- AuScO2 (P4/mmm): rVV10 computed energy band gap 0.00 eV
- InBN2 (P3m1), lattice fixed to that of GaBN2: GW (G₀W₀@PBE) computed smallest valence-to-conduction band gap at the same k-point 2.660 eV